DFT results

With rev-vdW-DF2, we obtain for adsorbed CH$_{3}$CH$_{2}$CH$_{3}$ on Al-terminated Ni$_{2}$Al$_{3}$(10$\bar{1}$1) an internal C-C bond length of the adsorbate of 1.52 Å.